Q: What does r2SCAN + SOC give for hole carriers in ordered Mg0.5Zn0.5S in #160?
A: The Seebeck coefficient S at T = 900 K and doping concentration 1e+18 cm⁻³ is 777 uV/K, the Seebeck coefficient S at T = 900 K and doping concentration 1e+19 cm⁻³ is 579 uV/K, the Seebeck coefficient S at T = 900 K and doping concentration 1e+20 cm⁻³ is 382 uV/K and the Seebeck coefficient S at T = 900 K and doping concentration 1e+21 cm⁻³ is 194 uV/K.

Task: estimate the r2SCAN + SOC result for electrons in vacancy-ordered double perovskite Cs2SnCl6 in Fm-3m.
Answer: Seebeck coefficient S at T = 900 K and doping concentration 1e+18 cm⁻³ -565 uV/K, Seebeck coefficient S at T = 900 K and doping concentration 1e+19 cm⁻³ -368 uV/K, Seebeck coefficient S at T = 900 K and doping concentration 1e+20 cm⁻³ -182 uV/K and Seebeck coefficient S at T = 900 K and doping concentration 1e+21 cm⁻³ -49 uV/K

Q: What does HSE06 + SOC give for hole carriers in gallium(III) telluride in #9?
A: The Seebeck coefficient S at T = 900 K and doping concentration 1e+18 cm⁻³ is 574 uV/K, the Seebeck coefficient S at T = 900 K and doping concentration 1e+19 cm⁻³ is 383 uV/K, the Seebeck coefficient S at T = 900 K and doping concentration 1e+20 cm⁻³ is 208 uV/K and the Seebeck coefficient S at T = 900 K and doping concentration 1e+21 cm⁻³ is 83 uV/K.

Task: estimate the r2SCAN + SOC result for holes in Ba4BiSbO in I4mm (remark: The undoped crystal's own electrons and holes change the coefficient by 10 μV/K or more up to 10¹⁹ per cm³ at 900 K, and the second set's often at heavier doping and lower temperature too. Those values hang on the gap, and on giving electrons and holes the same relaxation time. r2SCAN usually makes a gap too narrow. HSE06 gives these bands a gap of 0.70 eV).
Answer: Seebeck coefficient S at T = 900 K and doping concentration 1e+18 cm⁻³ 151 uV/K, Seebeck coefficient S at T = 900 K and doping concentration 1e+19 cm⁻³ 317 uV/K, Seebeck coefficient S at T = 900 K and doping concentration 1e+20 cm⁻³ 157 uV/K and Seebeck coefficient S at T = 900 K and doping concentration 1e+21 cm⁻³ 76 uV/K

Q: What does r2SCAN + SOC give for holes in RbMo3Se3 in P63/m (remark: The undoped crystal's own electrons and holes change the coefficient by 10 μV/K or more up to 10²⁰ per cm³ at 300 K, up to 10²⁰ at 600 K and up to 10²⁰ at 900 K, and the second set's often at heavier doping and lower temperature too. Those values, of which some even have their sign reversed, hang on the gap, and on giving electrons and holes the same relaxation time. r2SCAN can close a real gap. HSE06 gives these bands no gap)?
A: The Seebeck coefficient S at T = 900 K and doping concentration 1e+18 cm⁻³ is -7 uV/K, the Seebeck coefficient S at T = 900 K and doping concentration 1e+19 cm⁻³ is -7 uV/K and the Seebeck coefficient S at T = 900 K and doping concentration 1e+20 cm⁻³ is -9 uV/K.

Q: What does HSE06 + SOC give for holes in CoAs2 in Pnnm?
A: The Seebeck coefficient S at T = 900 K and doping concentration 1e+18 cm⁻³ is -4 uV/K, the Seebeck coefficient S at T = 900 K and doping concentration 1e+19 cm⁻³ is -4 uV/K, the Seebeck coefficient S at T = 900 K and doping concentration 1e+20 cm⁻³ is -4 uV/K and the Seebeck coefficient S at T = 900 K and doping concentration 1e+21 cm⁻³ is -1 uV/K.

Q: What does HSE06 + SOC give for electrons in zinc-blende ZnS in F-43m?
A: The Seebeck coefficient S at T = 900 K and doping concentration 1e+20 cm⁻³ is -89 uV/K.

Q: What does r2SCAN + SOC give for electrons in the conduction band of hexagonal diamond silicon in #194 (remark: The undoped crystal's own electrons and holes change the coefficient by 10 μV/K or more up to 10¹⁸ per cm³ at 600 K and up to 10¹⁹ at 900 K, and the second set's often at heavier doping and lower temperature too. Those values hang on the gap, and on giving electrons and holes the same relaxation time. r2SCAN usually makes a gap too narrow. HSE06 gives these bands a gap of 0.95 eV)?
A: The Seebeck coefficient S at T = 900 K and doping concentration 1e+18 cm⁻³ is -252 uV/K, the Seebeck coefficient S at T = 900 K and doping concentration 1e+19 cm⁻³ is -445 uV/K, the Seebeck coefficient S at T = 900 K and doping concentration 1e+20 cm⁻³ is -290 uV/K and the Seebeck coefficient S at T = 900 K and doping concentration 1e+21 cm⁻³ is -132 uV/K.